DFT (HSE06) gives triclinic Ag₃F₆MnNO₃ (P1) (start: HSE06) a band gap of the HSE06 run from which G0W0 starts of 2.77 eV.